## RhCaSr$_{3}$ (C222$_{1}$, #20)
r2SCAN+rVV10 results
remark: metallic, and in good metals electrons carry most of the heat
B/G ratio: 1.77
longitudinal elastic wave velocity (v$_{l}$): 3.07 km/s
v$_{t}$: 1.74 km/s
average sound velocity: 1.94 km/s
Θ$_{D}$: 167 K
minimum phonon thermal conductivity: 0.30 W/m-K

## Ga$_{5}$AuSc (P4/mmm, #123)
r2SCAN results
remark: metallic, and in good metals electrons carry most of the heat
B/G ratio: 4.49
longitudinal elastic wave velocity (v$_{l}$): 3.76 km/s
v$_{t}$: 1.56 km/s
average sound velocity: 1.76 km/s
Θ$_{D}$: 200 K
minimum phonon thermal conductivity: 0.56 W/m-K

## AuIr$_{2}$Ti$_{3}$ (P4/mmm, #123)
r2SCAN results
remark: metallic, and in good metals electrons carry most of the heat
B/G ratio: 2.50
longitudinal elastic wave velocity (v$_{l}$): 4.85 km/s
v$_{t}$: 2.48 km/s
average sound velocity: 2.77 km/s
Θ$_{D}$: 330 K
minimum phonon thermal conductivity: 0.87 W/m-K

## CoMn$_{5}$Ti$_{6}$ (Immm, #71)
r2SCAN results
remark: metallic, and in good metals electrons carry most of the heat
B/G ratio: 1.44
longitudinal elastic wave velocity (v$_{l}$): 5.35 km/s
v$_{t}$: 3.21 km/s
average sound velocity: 3.55 km/s
Θ$_{D}$: 445 K
minimum phonon thermal conductivity: 1.2 W/m-K